Calculated properties

RPBE//r2SCAN+rVV10 run on fluorinated (110) surface of rutile SnO2 bearing 9.3 F atoms per nm², reaction Sn(py)* + 4 F* → Sn vacancy + SnF4(py)(g) (py = pyridine) at a top Sn atom (originally bonded to 5 O and 1 F), lateral cell area of 1.29 nm² (remark: not checked against measurements; a state may be metastable; sensitive to the slab's thickness) finished: energy change on desorption of the etch product = 0.23 eV
ωB97M-V//r2SCAN+rVV10 run on fluorinated monoclinic HfO2(-111), with 18.3 F per nm², reaction Hf(acac)4* → Hf vacancy + Hf(acac)4(g) at a top Hf atom (originally bonded to 6 F; already out on the surface, 6.3 Å from its lattice site), in a rebuilt form of the surface, 1.31 nm² cell (remark: not checked against measurements; a state may be metastable; crowded by its periodic images; the surface has many rebuilt forms, and lower ones may exist; the surface is metastable, as it has a lower form) finished: energy change on desorption of the etch product = 3.91 eV
r2SCAN+rVV10 run on (001) surface of SnF4, reaction Sn(dmae)3* + F* → Sn vacancy + SnF(dmae)3(g) (dmae = 2-dimethylaminoethoxide) at a top Sn atom (originally bonded to 6 F), lateral cell area of 1.65 nm² (remark: not checked against measurements; a state may be metastable; crowded by its periodic images) finished: energy change on desorption of the etch product = 5.55 eV